Simulation summary

InGaZnO4 with an amorphous structure, O atom (bonded to 1 In and 2 Ga; 2.76 Å from the defect) at an O vacancy holding one H (charge +1; as H on metal; the missing O was bonded to 1 In, 1 Ga and 2 Zn; nearest metals Ga at 1.9 Å, Zn at 2.3 Å, Zn at 2.4 Å, In at 2.5 Å and Zn at 3.2 Å) / HSE06 on r2SCAN geometries (remark: such values missed their lab check; a learned potential made the glass) / oxygen-17 quadrupolar coupling C_Q 6.45 MHz